With PBE, we obtain for a neutral O vacancy in a sheet of LiOH (24-atom cell) (remark: doubtful) an ionization potential of 4.93 eV. With HSE06@PBE, we obtain for the (10-10) facet of Ge3Si (P63mc) (hydrogen-terminated film, 13.7 Å thick) an electron affinity of 3.42 eV. With PBEsol, we obtain for neutral selenium on the tellurium site (Se_Te) (site 1 of 2) in Ge4SSeTe2 (Pm) (-1.5% biaxial epitaxial strain on (010) (ordered-phase indexing), 32-atom simulation cell) a mean outward shift of the defect site's first shell of neighbours of -0.077 Å and a largest shift of a host atom of 0.114 Å. With r2SCAN, we obtain for a (10-10) film of Sn-Cu compound SnCu (t ≈ 7 Å, outermost Sn atoms replaced with Al) a work function of 4.27 eV.